According to VASP (r²SCAN), GaP doped with Mg to 5×10¹³ cm⁻³ at a strain of +0.6% has a dopant ionisation energy of 44.4 meV, a square root of the mean-square radius of 2.50 nm and a carrier freezeout temperature (T_fo) of 58.6 K.
At the VASP (PBEsol) level, Si with Ga impurities at a level of 1×10¹⁵ atoms/cm³ shows a dopant ionisation energy of 47.8 meV, a square root of the mean-square radius of 2.51 nm and a carrier freezeout temperature (T_fo) of 81.5 K.
According to effective-mass theory with HSE06 parameters and dopant level, Be-doped GaP (1×10¹⁵ cm⁻³) under +0.39% strain has a dopant ionisation energy of 46.8 meV.
At the VASP (PBEsol) level, Ge-doped GaAs (6×10¹⁵ cm⁻³) under +0.45% strain shows a dopant ionisation energy of 22.3 meV, a square root of the mean-square radius of 4.24 nm and a carrier freezeout temperature (T_fo) of 71.0 K.
According to VASP (r²SCAN), InP doped with Cd to 4×10¹³ cm⁻³ at a strain of +0.6% has a dopant ionisation energy of 42.1 meV and a square root of the mean-square radius of 2.42 nm.
At the VASP (r²SCAN) level, GaP containing 1×10¹⁷ Cd atoms/cm³ and strained by +0.32% shows a dopant ionisation energy of 68.9 meV, a square root of the mean-square radius of 1.80 nm and a carrier freezeout temperature (T_fo) of 211 K.
According to VASP (PBEsol), Si with 1×10¹⁷ cm⁻³ B at +0.4% strain has a dopant ionisation energy of 35.0 meV, a square root of the mean-square radius of 3.01 nm and a carrier freezeout temperature (T_fo) of 146 K.